Simulation summary

Crystal; Case; Functional; Remark; Result
bare TiN(100); "surface Ti atom (bonded to 5 N, and to Cl of the adsorbate; 0.1 Å below the adsorbate-free surface's top heavy atom; one of 3 alike) beside reacted SiMeCl3 (split into CH3Cl2Si (on Ti) and Cl (on Ti)), coverage 0.86 per nm²"; PBEsol ΔSCF on r2SCAN+rVV10 geometries; "its lab check passed, but had no case like this; its calibration, in a metal, may not carry over; other products may be lower"; Ti 2p3/2 BE (vs. E_F, one-point calibration to experiment) 454.95 eV
TiN(001)/m-HfO₂(010)/TiN(001) stack with 7.5 extra O atoms per nm²; "Ti atom (bonded to 4 O at 1.75 to 2.37 Å and 3 N at 2.13 to 2.39 Å; bonded to the added N; 0.9 Å outside the electrode's outer plane) at interstitial N (in the electrode's outer plane) in a stack"; LAK ΔSCF on r2SCAN geometries; "atoms' shifts narrowly missed their lab check; one small model of the interface; includes a wider rearrangement of the stack"; "Fermi-level-referenced Ti 2p3/2 binding energy (calibrated with one measured line) 456.55 eV; Ti 2p binding energy shift with respect to the average peak position within the electrode without the defect 1.52 eV"
hydroxylated (001) surface of anatase TiO₂ with 4.7 terminal OH groups per nm²; "surface Ti atom (bonded to 4 O, and to 2 N of the adsorbate; 1.4 Å below the adsorbate-free surface's top heavy atom) beside the adsorbed product of the step OH* + N2H4 → NHNH2* + H2O, adsorbate coverage of 0.78 per nm²"; PBEsol ΔSCF on r2SCAN+rVV10 geometries; "the real surface's full reconstruction is left out; its calibration, in a metal, may not carry over; the product may have lower forms; less sure for a transition metal in a compound"; Ti 2p3/2 core ionization energy (relative to the vacuum level of the surface with no adsorbate, calibrated using one experimental peak) 462.43 eV
bare TiSi₂ (001) substrate (C54 phase); "surface Ti atom (bonded to 8 Si, and to Cl of the adsorbate; level with the adsorbate-free surface's top heavy atom; one of 3 alike) beside reacted WCl5 (split into Cl4W (on Si and Ti) and Cl (on Ti)), adsorbate coverage of 0.64 per nm²"; r2SCAN ΔSCF on r2SCAN+rVV10 geometries; "its lab check passed, but had no case like this; the thin slab distorts; the surface is metastable, as it has a lower form; its calibration, in a metal, may not carry over; other products may be lower"; Ti 2p3/2 BE (vs. E_F, one-point calibration to experiment) 454.10 eV
clean (0001) surface of titanium; "surface Ti atom (bonded to 9 Ti, and to O of the adsorbate; level with the adsorbate-free surface's top heavy atom; one of 3 alike) beside reacted acetic acid (split into C2H3O (on Ti) and OH (on Ti)), adsorbate coverage of 0.84 per nm²"; PBEsol ΔSCF on r2SCAN+rVV10 geometries; "its lab check passed, but had no case like this; other products may be lower"; "Ti 2p3/2 BE (vs. E_F, one-point calibration to experiment) 453.82 eV; Ti 2p3/2 BE shift from the substrate signal 0.09 eV"